DFT results

SrCuScSe3 (Cmcm) was studied in DFT (r2SCAN), where its highest lattice vibrational frequency equals 270 cm⁻¹, its highest LO phonon frequency at Γ equals 270 cm⁻¹, its mean vibrational frequency equals 138 cm⁻¹, its Debye temperature from the mean lattice vibrational frequency equals 266 K, its widest phononic band gap equals 0 cm⁻¹ and its E_ZPE equals 25.8 meV per atom.
Within DFT (r2SCAN), Pr3Si2O7Cl3 (P2_1, No. 4) is found to have a highest lattice vibrational frequency of 1087 cm⁻¹, a highest LO phonon frequency at Γ of 1087 cm⁻¹, a mean vibrational frequency of 364 cm⁻¹, a Debye temperature from the mean lattice vibrational frequency of 698 K, a widest phononic band gap of 157 cm⁻¹ and an E_ZPE of 67.7 meV per atom.
Sr4SeS3 (C2/m, No. 12) was studied in r2SCAN+rVV10, where its highest lattice vibrational frequency equals 279 cm⁻¹, its highest LO phonon frequency at Γ equals 279 cm⁻¹, its mean vibrational frequency equals 152 cm⁻¹, its Debye temperature from the mean lattice vibrational frequency equals 291 K, its widest phononic band gap equals 7 cm⁻¹ and its E_ZPE equals 28.2 meV per atom.
FrBaSbS4 (P21/m) was studied in r2SCAN+rVV10, where its highest lattice vibrational frequency equals 413 cm⁻¹, its highest LO phonon frequency at Γ equals 413 cm⁻¹, its mean vibrational frequency equals 158 cm⁻¹, its Debye temperature from the mean lattice vibrational frequency equals 302 K, its widest phononic band gap equals 142 cm⁻¹ and its E_ZPE equals 29.3 meV per atom.
Within DFT (r2SCAN), Ti(PO4)F (C2/c) is found to have a highest lattice vibrational frequency of 1215 cm⁻¹, a highest LO phonon frequency at Γ of 1213 cm⁻¹, a mean vibrational frequency of 475 cm⁻¹, a Debye temperature from the mean lattice vibrational frequency of 911 K, a widest phononic band gap of 279 cm⁻¹ and an E_ZPE of 88.3 meV per atom.
CuCo3(PO4)4 (Pm) was studied in r2SCAN+U (remark: may be too low, without LO-TO splitting), where its highest lattice vibrational frequency equals 1174 cm⁻¹.
Within r2SCAN+rVV10, Sn2SeS3 (Cm, No. 8) is found to have a highest lattice vibrational frequency of 345 cm⁻¹, a highest LO phonon frequency at Γ of 343 cm⁻¹, a mean vibrational frequency of 192 cm⁻¹, a Debye temperature from the mean lattice vibrational frequency of 369 K, a widest phononic band gap of 0 cm⁻¹ and an E_ZPE of 35.7 meV per atom.
Within DFT (r2SCAN), tau-boride Ti3Ni20B6 is found to have a highest lattice vibrational frequency of 575 cm⁻¹, a mean vibrational frequency of 280 cm⁻¹, a Debye temperature from the mean lattice vibrational frequency of 536 K, a widest phononic band gap of 143 cm⁻¹, an E_ZPE of 52.0 meV per atom and a heat capacity per unit mass at constant volume and 298 K of 0.442 J g⁻¹ K⁻¹.
mitrofanovite Pt3Te4 (R-3m, No. 166) was studied in r2SCAN+rVV10, where its highest lattice vibrational frequency equals 181 cm⁻¹, its mean vibrational frequency equals 126 cm⁻¹, its Debye temperature from the mean lattice vibrational frequency equals 242 K, its widest phononic band gap equals 0 cm⁻¹, its E_ZPE equals 23.4 meV per atom and its heat capacity per unit mass at constant volume and 298 K equals 0.154 J g⁻¹ K⁻¹.
YbAgO2 (R-3m, No. 166) was studied in DFT (r2SCAN), where its highest lattice vibrational frequency equals 644 cm⁻¹, its highest LO phonon frequency at Γ equals 618 cm⁻¹, its mean vibrational frequency equals 270 cm⁻¹, its Debye temperature from the mean lattice vibrational frequency equals 518 K, its widest phononic band gap equals 85 cm⁻¹ and its E_ZPE equals 50.2 meV per atom.
CuCd2(PO4)2 (P-1, No. 2) was studied in DFT (r2SCAN), where its highest lattice vibrational frequency equals 1142 cm⁻¹, its highest LO phonon frequency at Γ equals 1127 cm⁻¹, its mean vibrational frequency equals 445 cm⁻¹, its Debye temperature from the mean lattice vibrational frequency equals 853 K, its widest phononic band gap equals 284 cm⁻¹ and its E_ZPE equals 82.7 meV per atom.
Within r2SCAN+rVV10, potassium thioantimonite (K3SbS3) (P2_13, No. 198) is found to have a highest lattice vibrational frequency of 346 cm⁻¹, a highest LO phonon frequency at Γ of 346 cm⁻¹, a mean vibrational frequency of 148 cm⁻¹, a Debye temperature from the mean lattice vibrational frequency of 284 K, a widest phononic band gap of 77 cm⁻¹ and an E_ZPE of 27.5 meV per atom.
Within r2SCAN+rVV10, YMgScSe4 (Imma, No. 74) is found to have a highest lattice vibrational frequency of 312 cm⁻¹, a highest LO phonon frequency at Γ of 312 cm⁻¹, a mean vibrational frequency of 161 cm⁻¹, a Debye temperature from the mean lattice vibrational frequency of 309 K, a widest phononic band gap of 0 cm⁻¹ and an E_ZPE of 30.0 meV per atom.
HfTiF6 (R-3m, No. 166) was studied in r2SCAN+U, where its highest lattice vibrational frequency equals 643 cm⁻¹, its mean vibrational frequency equals 258 cm⁻¹, its Debye temperature from the mean lattice vibrational frequency equals 495 K, its widest phononic band gap equals 128 cm⁻¹, its E_ZPE equals 48.0 meV per atom and its heat capacity per unit mass at constant volume and 298 K equals 0.499 J g⁻¹ K⁻¹.
YScW2N6 (C2/c, No. 15) was studied in DFT (r2SCAN), where its highest lattice vibrational frequency equals 1058 cm⁻¹, its highest LO phonon frequency at Γ equals 1054 cm⁻¹, its mean vibrational frequency equals 400 cm⁻¹, its Debye temperature from the mean lattice vibrational frequency equals 767 K, its widest phononic band gap equals 155 cm⁻¹ and its E_ZPE equals 74.3 meV per atom.
Within DFT (r2SCAN), Ba4ZrO6 (R-3c) is found to have a highest lattice vibrational frequency of 576 cm⁻¹, a mean vibrational frequency of 228 cm⁻¹, a Debye temperature from the mean lattice vibrational frequency of 438 K, a widest phononic band gap of 45 cm⁻¹, an E_ZPE of 42.5 meV per atom and a heat capacity per unit mass at constant volume and 298 K of 0.328 J g⁻¹ K⁻¹.